DFT results

alpha-quartz silica (P3₂21), Si vacancy, charge -1, spin 1/2, about C1 symmetry, nucleus: O with 2 Si at 1.60 to 1.78 Å, part of the defect, 3.0 Å from the atom with the most spin | r2SCAN on HSE06 geometries (remark: this charge is never the stable one) | ¹⁷O quadrupole coupling constant: -6.93 MHz | ∫(ρ↑ − ρ↓) dV over the atom's Voronoi cell: 0.000 electrons
sinoite (disilicon dinitride oxide), N vacancy next to an Al atom occupying a Si lattice site, charge +1, spin 1/2, about C1 symmetry, nucleus: O with 2 Si at 1.59 to 1.66 Å, 1.59 Å from the atom with the most spin | r2SCAN on HSE06 geometries (remark: this charge is never the stable one; not fully relaxed) | ¹⁷O quadrupole coupling constant: -5.39 MHz | ∫(ρ↑ − ρ↓) dV over the atom's Voronoi cell: 0.044 electrons
anatase titanium dioxide, Sn atom occupying a Ti lattice site, charge +1, spin 1/2, about C2v symmetry, nucleus: O with 3 Ti at 1.92 to 1.99 Å, 2.71 Å from the atom with the most spin, mean of 4 alike | DD-PBE0 on HSE06 geometries (remark: the sign means little, as η is near 1) | ¹⁷O quadrupole coupling constant: 1.15 MHz
α-Al2O3 (R-3c), Ga on Al's site, charge -1, spin 1/2, about C3 symmetry, nucleus: O with 4 Al at 1.82 to 2.03 Å, 4.2 Å from the atom with the most spin, mean of 3 alike | PBEsol on HSE06 geometries (remark: this charge is never the stable one; the sign means little, as η is near 1) | ¹⁷O quadrupole coupling constant: 2.02 MHz
HZO (Pc), Cu atom occupying a Hf lattice site, polar orthorhombic phase, Hf and Zr in alternate (001) planes, charge +1, spin 2, about C1 symmetry, nucleus: O with 1 Cu at 1.95 Å, 1 Hf at 2.13 Å and 2 Zr at 2.15 to 2.28 Å, 1.95 Å from the atom with the most spin | r2SCAN on HSE06 geometries (remark: this charge is never the stable one; a lower, rearranged state exists) | ¹⁷O quadrupole coupling constant: -3.53 MHz | ∫(ρ↑ − ρ↓) dV over the atom's Voronoi cell: 0.208 electrons
ferroelectric orthorhombic hafnium oxide, Al atom occupying a Hf lattice site, charge +1, spin 1, about C1 symmetry, nucleus: O with 1 Al at 1.94 Å and 3 Hf at 2.14 to 2.39 Å, 2.68 Å from the atom with the most spin | DD-PBE0 on HSE06 geometries (remark: a lower, rearranged state exists; the electron may be partly the host's own; the sign means little, as η is near 1) | ¹⁷O quadrupole coupling constant: -1.22 MHz
wurtzite ZnO (P63mc), Cu on Zn's site next to F on O's site, charge +1, spin 1/2, about Cs symmetry, nucleus: O with 4 Zn at 1.97 to 1.98 Å, 5.05 Å from the atom with the most spin | r2SCAN on HSE06 geometries | ¹⁷O quadrupole coupling constant: -0.47 MHz | ∫(ρ↑ − ρ↓) dV over the atom's Voronoi cell: 0.007 electrons
IGZO (P2/m), N atom occupying an O lattice site, Ga and Zn ordered in rows, charge +1, spin 1, on the O site with 2 Ga and 2 Zn at a mean 1.99 Å, about Cs symmetry, nucleus: O with 1 Zn at 1.97 Å and 3 In at 2.17 to 2.18 Å, 2.84 Å from the atom with the most spin, mean of 2 alike | r2SCAN on HSE06 geometries (remark: this charge is never the stable one) | ¹⁷O quadrupole coupling constant: -1.29 MHz | ∫(ρ↑ − ρ↓) dV over the atom's Voronoi cell: 0.089 electrons
hafnium silicate (I4₁/amd), O vacancy, charge -1, spin 1/2, about Cs symmetry, nucleus: O with 1 Si at 1.63 Å and 2 Hf at 2.11 to 2.22 Å, 2.22 Å from the atom with the most spin | r2SCAN on HSE06 geometries (remark: this charge is never the stable one) | ¹⁷O quadrupole coupling constant: -3.25 MHz | ∫(ρ↑ − ρ↓) dV over the atom's Voronoi cell: 0.060 electrons
MgO (Fm-3m), N on O's site next to a vacancy of Mg, charge -2, spin 1/2, about C4v symmetry, nucleus: O with 6 Mg at 2.09 to 2.18 Å, 2.96 Å from the atom with the most spin, mean of 4 alike | r2SCAN on HSE06 geometries | ¹⁷O quadrupole coupling constant: -0.11 MHz | ∫(ρ↑ − ρ↓) dV over the atom's Voronoi cell: 0.015 electrons
baddeleyite (zirconia), Fe atom occupying a Zr lattice site, charge +1, spin 5/2, about C1 symmetry, nucleus: O with 1 Fe at 1.96 Å and 3 Zr at 2.19 to 2.56 Å, 1.96 Å from the atom with the most spin | r2SCAN on HSE06 geometries | ¹⁷O quadrupole coupling constant: -3.90 MHz | ∫(ρ↑ − ρ↓) dV over the atom's Voronoi cell: 0.053 electrons
beta-gallium oxide (C2/m), O self-interstitial, charge +1, spin 1/2, about C1 symmetry, nucleus: O with 3 Ga at 1.84 to 1.94 Å, 2.54 Å from the atom with the most spin | r2SCAN on HSE06 geometries | ¹⁷O quadrupole coupling constant: 5.29 MHz | ∫(ρ↑ − ρ↓) dV over the atom's Voronoi cell: 0.044 electrons
cubic yttrium oxide, oxygen divacancy, charge +1, spin 1/2, about C2 symmetry, nucleus: O with 4 Y at 2.25 to 2.36 Å, 4.72 Å from the atom with the most spin, mean of 2 alike | r2SCAN on HSE06 geometries | ¹⁷O quadrupole coupling constant: 0.53 MHz | ∫(ρ↑ − ρ↓) dV over the atom's Voronoi cell: 0.020 electrons
argutite (germanium dioxide), Ge vacancy, charge 0, spin 1, about Cs symmetry, nucleus: O with 1 O at 1.23 Å, part of the defect and with the most spin | r2SCAN on HSE06 geometries (remark: a lower, rearranged state exists; the state is in doubt; the ground state is unsure) | ¹⁷O quadrupole coupling constant: -8.64 MHz | ∫(ρ↑ − ρ↓) dV over the atom's Voronoi cell: 1.147 electrons
bixbyite In2O3 (Ia-3), vacancy of In, charge 0, spin 1/2, on the In site with 6 O at a mean 2.19 Å, about C2 symmetry, nucleus: O with 1 O at 1.31 Å and 1 In at 2.47 Å, with the most spin, mean of 2 alike | hybrid DFT (HSE06) (remark: the sign means little, as η is near 1) | ¹⁷O quadrupole coupling constant: -14.0 MHz | nuclear quadrupole coupling asymmetry η: 0.96